Simulation summary

Task: estimate the DFT (PBEsol) result for a neutral Te vacancy in a sheet of GeCrTe3 (30-atom cell).
Answer: M_tot per cell 18 μB and maximum local spin moment 2.919 μB

Task: estimate the DFT (PBEsol) result for ScInSi2O7 (C2).
Answer: hole effective mass (harmonic mean over directions) 2.231 m₀

Q: What does DFT (PBE) give for fcc In (110) (10.1 Å slab)?
A: The E_vac − E_F is 3.79 eV.
When In (I4/mmm) is measured, the work function is 4.09 eV (polycrystal, photoelectric effect).

Q: What does DFT-LDA give for a neutral Ga vacancy (next to 3 P and 1 Sb) in Ga2PSb (R3m) (32-atom cell) (remark: doubtful)?
A: The M_tot per cell is 0.087 μB and the maximum local spin moment is 0.011 μB.

Task: estimate the DFT (PBEsol) result for MgZnO2 (11-20) (R3m) (4.8 Å slab).
Answer: conduction band minimum below the vacuum level 3.49 eV

Task: estimate the PBE+D3 result for K4ZnP2 (11-20) (R-3m) (11.3 Å slab).
Answer: conduction band minimum below the vacuum level 2.18 eV

Task: estimate the DFT-LDA result for a neutral Hf vacancy in HfSiTe (P4/nmm) (24-atom cell, from the pure elements) (remark: doubtful: it includes the strain energy of another functional's geometry).
Answer: energy of formation 4.52 eV

Task: estimate the CHGNet 0.3.0 (machine-learned potential) result for the (111) surface of Cs2PtI6 (Fm-3m) (19.5 Å film).
Answer: surface energy σ 0.02 J/m²

Q: What does DFT (PBEsol) give for RbOs2O6 (I41/amd) (remark: doubtful: the average over energy may be far from the value at the Fermi level itself, and can even change the other way)?
A: The DOS near E_F (about ±0.4 eV) is 0.613 states/eV per atom.

Task: estimate the r²SCAN+rVV10 result for Sc replacing Zr (ScZr) in ZrTa2C3 (P-3m1) (1 in every 4 substituted).
Answer: DOS near E_F (about ±0.4 eV) 0.258 states/eV per atom

Task: estimate the AM05 result for In3GaP4 (P-43m).
Answer: atomic volume 24.4 Å³/atom

Q: What does PBE+D2 give for a free-standing 2D crystal of tetragonal FeTe (P4/nmm) (1 layer thick)?
A: The maximum local spin moment is 2.167 μB.